Within rVV10, In4TeSeS2 in P3m1 is found to have a heat of formation of -0.47 eV/atom.